Computed values

Crystal & Symmetry & System & Method & Result \\
\hline
tetragonal LaTa2Ir2 & I4/mmm, No. 139 & - & HSE06 hybrid DFT & D(E) averaged from about 0.2 eV below to about 0.2 eV above EF 0.544 states/eV per atom; Hill shear modulus 62.94 GPa; Young's modulus (Voigt–Reuss–Hill average) 167.4 GPa; single-crystal elastic constant C11 278.3 GPa; single-crystal elastic constant C12 131.4 GPa; single-crystal elastic constant C13 118.0 GPa \\
tetragonal dizirconium silicide (Zr2Si) & I4/mcm, No. 140 & +0.8% (001) biaxial strain & DFT (PBEsol) & D(E) averaged from about 0.2 eV below to about 0.2 eV above EF 0.495 states/eV per atom; energy difference ΔE with respect to the unstrained lattice 1.859 meV/atom; mean in-plane normal stress in the tension-positive convention 2.070 GPa \\